Formula & Symmetry & Case & Functional & Remark & Result \\
\hline
methylated amorphous SiO2 as a model for SiOCH, with 2.8 Si–CH3 nm⁻² and 1.4 OH nm⁻² & - & reaction O-H* + Al(iBu)3 → O-Al(iBu)2* + isobutane (Al(iBu)3 = triisobutylaluminium), 1.45 nm² cell, gas at 10 Pa & transition-state theory on r2SCAN+rVV10 & this method missed its lab check on sticking probabilities; one patch of a glass that a learned potential made; the slab may have a lower form & log10(k_rev/s⁻¹) at 250 °C -3.8; log10 of the reactive uptake coefficient at 250 °C 0.0 \\
gaseous NiHI(PF3)3 & - & - & ωB97X-D3(BJ) & - & dipole moment 2.45 D \\
amorphous InGaZnO_x (In/Ga/Zn molar ratio 1/1/4) & - & O atom (bonded to 4 Zn at 1.97 to 2.03 Å), defect-free, quenched sample 3 & r2SCAN with semicore states & such values missed their lab check; a learned potential made the glass & electric quadrupole coupling constant C_Q of the O-17 nucleus -2.87 MHz \\
Cu & Fm-3m & Mg-H pair (Mg on Cu's site and interstitial H), 108-site supercell, 2.02 Å apart, sharing 4 host neighbours, H beside 5 Cu & r2SCAN & - & V_rel(pair) − ΣV_rel(isolated defects) 0.4 Å³; maximum displacement d_max of the host atoms 0.09 Å; q_Bader(Mg) 1.54 e; minimum Mg-Cu distance 2.54 Å; displacement of Mg from the ideal lattice site 0.08 Å; q_Bader(H) -0.36 e \\